{"compound": "wurtzite gallium nitride", "space_group": "P6₃mc", "system": "Mn-As pair (MnGa–AsN), charge +2, spin 1, about C3v symmetry, nucleus: Ga with 3 N at 1.92 Å and 1 As at 2.32 Å, 3.8 Å from the atom with the most spin, mean of 3 alike", "method": "HSE06", "remark": "the isotropic part lacks core polarization", "isotropic hyperfine parameter a(⁶⁹Ga) [MHz]": 11.3, "b(⁶⁹Ga) (axial hf term, A∥ = a + 2b) [MHz]": 0.64}